Calculated properties

With HSE06 ΔSCF on r2SCAN+rVV10 geometries, we obtain for a surface Hf atom (bonded to 6 O, and to Cl of the adsorbate; 1.8 Å below the adsorbate-free surface's top heavy atom; one of 3 alike) beside reacted ZrCl4 (split into Cl3Zr (on Hf and O) and Cl (on Hf)) on hydroxylated (-111) face of monoclinic-phase HfO2 bearing 2.3 terminal and 2.3 bridging OH groups per square nanometer (adsorbate coverage of 0.76 per nm²) (remark: its lab check passed, but had no case like this; other products may be lower; less sure for a transition metal in a compound) a Hf 4f7/2 binding energy shift relative to the substrate peak of 0.10 eV.
With PBEsol ΔSCF on r2SCAN+rVV10 geometries, we obtain for a Hf atom (in C6H20HfN3O3Zr; bonded to 3 O, and to 2 O of the surface) of the adsorbed product of the step Hf-O-H* + Zr(NMe2)4 → Hf-O-Zr(NMe2)3* + HNMe2 (earlier: HfCl4 binds at O-H and loses Cl as HCl, then H2O replaces the grafted group's Cl with OH, releasing HCl (three times)) on (101)-oriented α-cristobalite SiO2 with a single-silanol surface concentration of 4.9 × 10¹⁴ cm⁻² (adsorbate coverage of 0.61 per nm²) (remark: not checked against measurements; the product may have lower forms; less sure, as electrons probably drifted into a level that the hole pulls down; less sure for a transition metal in a compound) a Hf 4f7/2 chemical shift referenced to the hafnium atom bonded to 4 Cl in the free HfCl4 molecule of -1.84 eV.
Calculations on a Hf atom (in Cl2Hf; bonded to 2 Cl, and to 3 Si of the surface) of reacted HfCl4 (split into Cl2Hf (on Si) and 2 × Cl (on Si)) on bare Si(100), with buckled dimers (p(2×2)) (coverage 0.85 per nm²) with r2SCAN ΔSCF on r2SCAN+rVV10 geometries (remark: not checked against measurements; other products may be lower; less sure, as electrons probably drifted into a level that the hole pulls down; less sure for a transition metal in a compound) yield a Hf 4f7/2 chemical shift referenced to the hafnium atom bonded to 4 Cl in the free HfCl4 molecule of -3.25 eV and a final-state contribution to the Hf 4f7/2 core-level shift relative to Hf bonded to 4 Cl in gas-phase HfCl4 of -2.55 eV.
Calculations on a Hf atom (in Cl2Hf; bonded to 2 Cl, and to 4 O of the surface) of the adsorbed product of the step O-H* + O-HfCl3* → (O)2HfCl2* + HCl (earlier: HfCl4 binds at O-H and loses Cl as HCl) on hydroxylated α-Al2O3(0001), with 15.3 bridging OH per nm² (coverage 0.73 per nm²) with HSE06 ΔSCF on r2SCAN+rVV10 geometries (remark: not checked against measurements; the product may have lower forms; less sure for a transition metal in a compound) yield a Hf 4f7/2 chemical shift referenced to the hafnium atom bonded to 4 Cl in the free HfCl4 molecule of -3.73 eV.
With r2SCAN ΔSCF on r2SCAN+rVV10 geometries, we obtain for a Hf atom (in Cl3Hf; bonded to 3 Cl, and to 3 S of the surface) of the adsorbed product of the step S-H* + HfCl4 → S-HfCl3* + HCl on zinc-blende ZnS(110), with one H2S for each top Zn, a third of them split into SH and H (adsorbate coverage of 0.82 per nm²) (remark: not checked against measurements; the surface is metastable, as it has a lower form; the product may have lower forms; less sure, as electrons probably drifted into a level that the hole pulls down; less sure for a transition metal in a compound) a Hf 4f7/2 chemical shift referenced to the hafnium atom bonded to 4 Cl in the free HfCl4 molecule of -2.36 eV and a final-state contribution to the Hf 4f7/2 core-level shift relative to Hf bonded to 4 Cl in gas-phase HfCl4 of -1.68 eV.
Calculations on a Hf atom (bonded to 4 N, and to 3 Rh of the surface) of intact adsorbed Hf(NMe2)4 on bare (111)-oriented rhodium surface (adsorbate coverage of 1.01 per nm²) with r2SCAN ΔSCF on r2SCAN+rVV10 geometries (remark: not checked against measurements; less sure for a transition metal in a compound) yield a core-level Hf 4f7/2 binding-energy shift (relative to Hf bonded to 4 N in gaseous Hf(NMe2)4, after adding the adsorbate-free surface's work function) of 0.11 eV, an initial-state part of the Hf 4f7/2 shift (relative to Hf bonded to 4 N in gaseous Hf(NMe2)4, after adding the adsorbate-free surface's work function) of 2.30 eV and a final-state (screening) part of the Hf 4f7/2 shift (relative to Hf bonded to 4 N in gaseous Hf(NMe2)4, after adding the adsorbate-free surface's work function) of -2.19 eV.
Calculations on a Hf atom (in Cl3Hf; bonded to 3 Cl, and to 2 O of the surface) of the adsorbed product of the step HfCl4 → HfCl3* + Cl* on bare (111) slab of bixbyite-phase In2O3 (adsorbate coverage of 0.56 per nm²) with r2SCAN ΔSCF on r2SCAN+rVV10 geometries (remark: not checked against measurements; the product may have lower forms; less sure for a transition metal in a compound) yield a Hf 4f7/2 chemical shift referenced to the hafnium atom bonded to 4 Cl in the free HfCl4 molecule of -2.63 eV, an initial-state component of the Hf 4f7/2 binding energy shift with respect to Hf coordinated by 4 Cl atoms in gaseous HfCl4 of -1.44 eV and a final-state contribution to the Hf 4f7/2 core-level shift relative to Hf bonded to 4 Cl in gas-phase HfCl4 of -1.19 eV.
With RPBE ΔSCF on r2SCAN+rVV10 geometries, we obtain for a Hf atom (bonded to 4 N, and to N of the surface) of intact adsorbed Hf(NMe2)4 on clean TiN(100) surface (adsorbate coverage of 0.86 per nm²) (remark: not checked against measurements; less sure for a transition metal in a compound) a core-level Hf 4f7/2 binding-energy shift (relative to Hf bonded to 4 N in gaseous Hf(NMe2)4, after adding the adsorbate-free surface's work function) of -1.59 eV.